Computed values

CaAgGa₂ in Cmcm by DFT (r2SCAN) => ρλ figure of merit along the worst transport axis 20.1 ×10⁻¹⁶ Ω m²
Ti₂AuSn in I4/mmm by DFT (r2SCAN) => interband ε2 at 3 eV 13, interband ε2 at 5 eV 14